Computed values

YF3 (P-3c1) by DD-r²SCANH with spin-orbit coupling → calculated energy gap 12.84 eV
Al5C3N (P63/mmc) by HSE06 with spin-orbit coupling where it matters, over all directions → conduction-band effective mass 0.36 m_0
CsCuGeSe3 (P4cc), (100) surface by r2SCAN → γ_surf 0.14 J/m2
N12NbY5Zr6 (P4/mmm) by PBEsol → mass per unit volume 6.85 g cm⁻³, energy relative to the most stable decomposition products 83 meV per atom, DOS(E_F) 0.25 per eV per atom
T2 phase B2SiW5 by r2SCAN → formation energy from the elements -0.27 eV per atom
I2Pb (P63/mmc), temperature: 600, bands: hse06, carriers: holes, doping: 19 by strained cells' levels (r²SCAN, without spin-orbit coupling) → valence-band deformation potential 3.1 eV
O8SiZr3 (I-42m) by r2SCAN → total magnetic moment per atom 0.00 Bohr magnetons per atom
NbRbSe3 (P212121) by r²SCAN+rVV10 → mass per unit volume 5.01 g cm⁻³, energy relative to the most stable decomposition products 39 meV per atom, cohesion energy 4.23 eV per atom
AlS3Y (Pnma) by r2SCAN → shear elastic modulus 44 GPa, Young's modulus E 113 GPa
Al5LiS8 (P-4) by r2SCAN → formation energy from the elements -1.28 eV per atom
Si2Te3 (R-3m), spin-orbit: if heavy by Eliashberg theory (on r²SCAN's linear response, with PBEsol's spin-orbit correction) → clean-limit coherence length (r2SCAN, with any SOC correction) 89 nm, spread of the SC gap Δ(k) over the FS (r2SCAN, incl. any SOC correction) 24 %, r2SCAN λ⟨ω²⟩ with spin-orbit correction where applied 171 meV²
(100)-oriented AgCuF5 surface (C2/c) by r2SCAN → γ_surf 0.56 J/m2
O3Sn5Ti (P21) by r2SCAN → shear elastic modulus 28 GPa, Young's modulus E 70 GPa
AgAs3Si2 (Imm2) by r2SCAN → calculated energy gap 0.00 eV
O12Sr4Ta3Ti (P4/mmm) by r2SCAN → width of the transparency window above the lowest plasmon 2.71 eV, width of the hyperbolic energy window 0.00 eV, C* (CIE L*C*h) 74, lightness index L* 41, redness (a*) 65, b* component in CIE L*a*b* color space 35
(0001)-oriented As2MoTe2 surface (R-3m) by r²SCAN+rVV10 → ionization potential 5.11 eV
NaS4SiSm3Te3 (P63) by HSE06 (remark: 4f levels left out) → calculated energy gap 1.99 eV
Al2CaGe2Zn2 (P-6m2) by r2SCAN → mass per unit volume 4.28 g cm⁻³, energy relative to the most stable decomposition products 50 meV per atom, cohesion energy 3.15 eV per atom, DOS(E_F) 0.09 per eV per atom
S3Sc5Si2 (Cmmm) by r2SCAN → K_0 105 GPa
Al2O5Rb4 (P21/c) by HSE06 → calculated energy gap 4.09 eV
Cu7Ni4O14Ti2V (C2/m) by r²SCAN+U (remark: the magnetic order is undecided) → total magnetic moment per atom 0.29 Bohr magnetons per atom
Gd5O14TaTi2 (P1) by r2SCAN → formation energy from the elements -3.60 eV per atom
half-Heusler GaLiSn by r²SCAN+rVV10 → formation energy from the elements -0.25 eV per atom
Au3Pt2Sb2Sc5Sn3 (Imm2) by HSE06 → total magnetic moment per atom 0.00 Bohr magnetons per atom